crystal; symmetry; case; theory; remark; result
orthorhombic BInTi; Cmcm; -; r2SCAN meta-GGA; -; mean atomic volume 15.3 Å³ per atom
tetragonal MoSnW2; P4/nmm; -; r2SCAN meta-GGA; -; ΔH_f 0.16 eV/atom
trigonal Ce2N10NaTh2Y5; P3m1; compare: mixture; DFT (PBEsol); -; electronic band gap from the PBE functional revised for solids (PBEsol) 0.00 eV
orthorhombic ordered Ge0.5Si0.5B3; Imma; -; r2SCAN meta-GGA; -; mean atomic volume 10.4 Å³ per atom
orthorhombic Al3Cu4(110) surface; Cmcm; -; r2SCAN meta-GGA; -; specific surface energy 1.32 J m-2
Mg3FeO4; Pm-3m; -; r2SCAN meta-GGA; the magnetic order is undecided; "maximum local moment m_max 3.32 Bohr magnetons; J_s 0.00 T"
tetragonal Bi2O4TeTh; P4/mmm; -; HSE06 hybrid DFT; -; "calculated minimum vertical gap between the valence and conduction bands 1.31 eV; calculated band gap including spin-orbit coupling 0.00 eV; density ρ 9.68 g/cc"
triclinic F5LiOTe; P-1; -; HSE06 hybrid DFT; -; "calculated minimum vertical gap between the valence and conduction bands 5.52 eV; calculated band gap including spin-orbit coupling 5.48 eV"